Computed values

crystal; case; functional; remark; result
the aqueous equilibrium [MnCl3(H2O)2]⁻ ⇌ [MnCl3(OH)]²⁻ + H2O + H⁺; -; ωB97M-V/SMD//B3LYP-D4 with 12 explicit outer waters; "this method missed its lab check; the method's mean absolute error on like measurements is 1.6 log units"; "pKa value at 25 °C 11.1; standard-state reaction Gibbs free energy (25 °C) 63.1 kJ/mol"
reaction of water with GeF₃-OSiH₃ (SiGe oxide cluster model) that breaks the Ge–O bond in aqueous solution; 3 additional explicit water molecules, pure water, associative mechanism; ωB97M-V/SMD//B3LYP-D4; this method missed its lab check; "Gibbs free energy of the fourth transition state (Ge-O bond cleavage) relative to the separated reactants at 25 °C -4.6 kJ/mol; G_rel of the product complex (25 °C, reference: infinitely separated reactants) -22.3 kJ/mol"
gaseous GeCl2(NC4H8); name: dichloro(pyrrolidino)germanium; ωB97M-V//ωB97X-D3(BJ); not checked against measurements; adiabatic electron affinity 3.11 eV
gaseous Pt(MeCp)Me2⁻; singlet, anion of: dimethyl(methylcyclopentadienyl)platinum; ωB97X-D3(BJ); -; "shortest center-to-ligand Pt-C distance 2.043 angstrom; longest Pt–C distance from the central atom to a ligand 2.845 angstrom; θ(C–Pt–C) 84 °; C-Pt-MeCp angle 136 degrees"
gaseous W(nPr)Cl5; -; PBE0-D3(BJ); -; "dipole moment 4.40 D; HOMO level -7.68 eV; calculated HOMO-LUMO energy gap 3.27 eV; E_ZPVE 264.7 kJ/mol; S° at T = 298 K 489 J/(mol K); harmonic frequency of the strongest IR band 378 cm-1"
gaseous WCl4Br; name: bromotetrachlorotungsten; PBE0-D3(BJ)//ωB97X-D3(BJ); not checked against measurements; "VIE 8.58 eV; adiabatic ionization energy 8.46 eV; electron affinity (vertical) 3.08 eV; adiabatic electron affinity 3.35 eV; vertical detachment energy of the anion 3.55 eV"
silicon-I; pair made of a silicon interstitial and indium at a substitutional site, charge 0, spin 1/2, about Cs symmetry, nucleus: Si with 6 Si at 2.46 to 2.80 Å and 1 In at 2.52 Å, part of the defect and with the most spin; r²SCAN on HSE06 geometries; "probably depends on the cell's size; the isotropic part lacks core polarization"; "²⁹Si Fermi contact term -36.9 MHz; silicon-29 dipolar hyperfine coupling constant (A∥ − A_iso)/2 -19.0 MHz"
vacancy-compensated Hf-doped rocksalt Al₀.₇₅Sc₀.₂₅N (Hf on 6.25% and vacancies on 2.08% of all cation sites); cell and ions relaxed to zero stress, single Al₃₂Sc₁₂Hf₃N₄₈ SQS cell; r²SCAN+rVV10; -; "average effective coordination number of N 5.7; mean bond distance of N to its bonded neighbours 2.089 angstrom"
gas-phase protolysis Rh(acac)3 + CH3OH → Rh(CH3O)(acac)2 + Hacac; Hacac: acetylacetone (enol), acac: acetylacetonate; PW6B95-D3(BJ)//ωB97X-D3(BJ); the same calculation in ωB97M-V missed its lab check on transition metals' reaction enthalpies; ΔrH(298 K) 141.3 kJ/mol
β-Si₃N₄(0001) with surface densities of 6.0 nm⁻² NH₂ and 6.0 nm⁻² NH, following replacement of 2.0 nm⁻² NH₂ with F; surface area of 1.50 nm² per cell; RPBE//r²SCAN+rVV10; -; change in the vacuum level from the unmodified surface, with potentials aligned deep in the slab 0.54 eV
Pca2₁ ZrO₂ with 18.8% Ti on the cation sites; stress-free, one SQS (Zr₂₆Ti₆O₆₄), homogeneous switching, polar layers become spacers and spacers become polar; r²SCAN+rVV10; "not checked against measurements; another path to the same state is lower"; polarization reversal barrier 42.3 meV per formula unit
N_O defect in a-In-Zn-O (In/Zn = 5/1); O site, d(In–O) = 2.09, 2.14, 2.19 Å in the defect-free cell; HSE06 (relaxed in HSE06); "a learned potential made the glass; not checked against measurements, and a related check on crystals missed; one site in one model"; "transition level ε(0/−) measured down from the CBM 0.05 eV; transition level ε(0/−) measured from the VBM 1.90 eV"
oxygen vacancy with incorporated fluorine near the interface between amorphous Al₂O₃ and the amorphous InGaZnO₄ beneath it; 1.2 Å deep in a-Al₂O₃, measured from interface 1; HSE06 hybrid DFT; one site in one model; "total spin magnetization in charge state +1 0.00 μ_B; d(F–Al), shortest bond of the F atom, q = +1 1.812 angstrom; atomic charge of F in the intrinsic atomic orbital basis, charge state +1 -0.48 e"
zincite (zinc oxide); arsenic dopant on a zinc site, defects of charge +3, no scattering by free electrons or holes, mean over crystal directions; r²SCAN + T-matrix and Boltzmann transport; "this method missed its lab check on dopants that give free carriers; the defect's scattering is probably a little low"; "300 K lattice thermal conductivity at a defect density of 1E17 cm-3 48.0 W/m·K; κph (T = 300 K, n_def = 1 × 10¹⁸ cm⁻³) 47.4 W/m·K; lattice thermal conductivity (LTC) with 1 × 10^19 defects/cm^3 at room temperature 42.4 W/m·K; lattice thermal conductivity at room temperature for a defect concentration of 1 × 10²⁰ cm⁻³ 26.1 W/m·K; lattice thermal conductivity at room temperature for a defect concentration of 1 × 10²¹ cm⁻³ 10.4 W/m·K"
the aqueous oxidation of the Si-Si bond of Si(SiH3)2(OH)-SiH3 (a cluster model of silicon) by H2O2 with F⁻; 3 further explicit waters, etchant at 1 mol/L, its parts already together, an alternative to the lowest path found, multistep oxidation; ωB97M-V/SMD//B3LYP-D4; this method missed its lab check; Gibbs free energy of activation ΔG‡ at 25 °C for the greatest climb from the reactants or any previously reached minimum 81.1 kJ/mol
bare a-Al₂O₃; reaction SiMe3(NMe2) → SiMe3* + NMe2* (SiMe3(NMe2) = (dimethylamino)trimethylsilane), 1.11 nm² periodic slab, gas held at 10 Pa; transition-state theory on rev-vdW-DF2//r²SCAN+rVV10; "this method missed its lab check on sticking probabilities; one patch of a glass that a learned potential made"; "Arrhenius activation energy of the surface reaction starting from the adsorbed state at 250 °C 0.41 eV; log10 of the first-order rate constant for reaction of the adsorbed species, in s⁻¹, at 250 °C 8.2; decadic logarithm of the reverse reaction rate constant, k in s⁻¹, at 250 °C 4.8; log₁₀ of the forward reaction rate per surface site (s⁻¹) at 250 °C, back reaction ignored 4.3"
the gas-phase dissociative ionization e⁻ + PdMe → Pd + CH3⁺ + 2 e⁻; -; PBE0-D3(BJ)//ωB97X-D3(BJ); not checked against measurements; minimum energy thermochemically required for the reaction at 0 K 11.90 eV
bare TiN(100); reaction Hf(OiPr)4 → Hf(OiPr)3* + OiPr* (Hf(OiPr)4 = tetraisopropoxohafnium), 1.78 nm² cell; RPBE//r²SCAN+rVV10; not checked against measurements; adsorbed-product state energy with respect to the isolated reactants (with annealing of the surface) 0.92 eV
clean Ru(0001); "reaction EtSH → SEt* + H* (by S-H scission; EtSH = ethanethiol), A = 1.01 nm² per cell"; RPBE//r²SCAN+rVV10; not checked against measurements; reaction energy with the products still adsorbed, referenced to the separated reactants -1.98 eV
gaseous Ga(SiH3); name: (silyl)gallium; ωB97M-V without VV10//ωB97X-D3(BJ); -; dipole moment 1.59 D
amorphous indium gallium zinc oxide with an atomic ratio of In:Ga:Zn = 2:1:1; "In atom (neighbours O at 2.06, 2.08, 2.11 and 2.32 Å; H at 1.85 Å; nearest metal Ga at 3.14 Å; 1.84 Å from the defect) at an O vacancy holding one H (charge -1; as H on metal; the missing O was bonded to 4 In; nearest metals In at 1.9 Å, In at 2.4 Å, In at 2.7 Å, In at 2.9 Å and In at 3.5 Å)"; LAK on r²SCAN geometries; "such values missed their lab check, which had only other elements; a learned potential made the glass; it may ionize in a larger cell; metals trap two of the electrons, and in HSE06 such forms are almost never as stable as charge +1"; "C_Q(¹¹⁵In) -154 MHz; ηQ 0.54"
H₂O₂ on Cu(111); -; rev-vdW-DF2; -; "vibrational zero-point energy change accompanying adsorption 0.02 eV; Bader net charge Q_ads -0.06 e; Δφ on adsorption at 0.9 nm² per adsorbate 0.07 eV; highest unscaled harmonic adsorbate frequency ω_max 3525 cm-1"
S substituting for Si at the coincidence interface of tetragonal MoSi2(110) with Ti(0001); area per solute 0.71 nm², surface cell ratio 4:9, relative rotation 0.1°, residual Ti strain 2.8% / 2.5%; DFT (PBEsol); "the same calculation in r2SCAN missed its lab check; an idealized interface, with no sites tried inside the Ti; a lower structure may exist; a lower, rearranged form isn't counted; the conductor would break within itself first"; Rice-Wang embrittlement energy per solute atom, signed negative for embrittlers and positive for cohesion enhancers, solute ending up on the MoSi₂ fracture surface -0.25 eV
reaction Ru(C6H6)(chd)(g) + 6 Al(C2H5)3(g) → RuAl6(s) + 2 C6H6(g) + 17/2 C2H4(g) + 19/2 C2H6(g) + 1/2 H2(g); chd: 1,3-cyclohexadiene; RPBE//rev-vdW-DF2; this method missed its lab check, putting depositions too far uphill; "electronic energy of reaction -4.86 eV; free energy change of the reaction at 200 °C, 1 bar of each gas -13.25 eV; free energy change of the reaction at 300 °C, 1 bar of each gas -14.88 eV; free energy change of the reaction at 400 °C, 1 bar of each gas -16.46 eV"